Computed values

Calculations on pyrite-type GeN2 in Pa-3, No. 205 with r2SCAN yield a theoretical bandgap of 2.96 eV.
With r2SCAN, we obtain for a (10-10) thin film of Ba2YS3 (slab thickness of about 14 Å, indexed in the ordered cell, Ba atoms nearest the surface replaced with Ca) a theoretical bandgap of 0.00 eV.